First-principles data

[DFT-r2SCAN] orthorhombic Ga2BaSe2Te2 (No. 66): electron effective mass = 0.35 m_0
[HISS] triclinic C18H16N2O4 (No. 2), pressure: 1.5 GPa (remark: doubtful): electron effective mass = 2.62 m_0
[rev-vdW-DF2] monoclinic SO3 (No. 14), uniaxial strain ∥ [001]: +2%: electron effective mass = 0.82 m_0
[DFT-PBEsol] In2Al2PAs3 (P3m1): electron effective mass = 0.07 m_0
[DFT-PBEsol] beta-NbBiO4, +0.5% equibiaxial strain in (010): electron effective mass = 0.98 m_0
[TPSS] MgCd2Hg2Te5 (Imm2): electron effective mass = 0.05 m_0
[WC] monoclinic NaCP (No. 8), pressure: 0.5 GPa: electron effective mass = 0.61 m_0
[DFT (LDA)] C2H5N3S3 (Cc): electron effective mass = 2.60 m_0
[HLE17] rhombohedral As2S2Se (No. 160), +1% equibiaxial strain in (0001): electron effective mass = 0.22 m_0
[DFT-PBEsol] tetragonal ZrSrN2 (No. 122), pressure: 3 GPa: electron effective mass = 0.62 m_0
[rVV10] monoclinic C10H10F6ClN2P (No. 12), shear strain of +4.5% between the [100] and [010] directions (remark: doubtful): electron effective mass = 3.80 m_0
[DFT-r2SCAN] monoclinic ordered In0.4Al0.6N (No. 12), +1% equibiaxial strain in (001): electron effective mass = 0.24 m_0
[DFT (LDA)] rhombohedral ZnSrGe2O6 (No. 148): electron effective mass = 0.36 m_0
[DFT-PBEsol] monoclinic BiSrO3 (No. 14), -1.5% equibiaxial strain in (010): electron effective mass = 0.38 m_0
[DFT (LDA)] tetragonal CSe2 (No. 136), pressure: 1 GPa (remark: doubtful): electron effective mass = 0.82 m_0
[DFT-r2SCAN] KAu2P (I-42d), +1.5% biaxial strain in the (001) plane, other dimensions held: electron effective mass = 0.17 m_0
[DFT-r2SCAN] Al3GaP4S12Se4 (P1), -1% biaxial strain in the (001) plane: electron effective mass = 0.78 m_0
[DFT-r2SCAN] rhombohedral Zn6S3Se2Te (No. 160): electron effective mass = 0.16 m_0
[DFT (LDA)] C7H4F2Se (P21/m), at 1 GPa: electron effective mass = 1.42 m_0
[WC] Li2PbGeS3Se (Cmc21), Cm order with 39% unlike pairs (remark: doubtful): electron effective mass = 0.33 m_0
[DFT (LDA)] monoclinic LiKTeBr4Cl2 (No. 5): electron effective mass = 1.00 m_0
[MS1] tetragonal Tl4O5Te (No. 87): electron effective mass = 0.35 m_0
[r2SCAN+SOC] Ca2TeF2 (P-3m1): electron effective mass = 0.55 m_0
[DFT-PBEsol] monoclinic Tl2GeBr3Cl2I (No. 8), in the Cs2GeBr3Cl2I lattice: electron effective mass = 0.60 m_0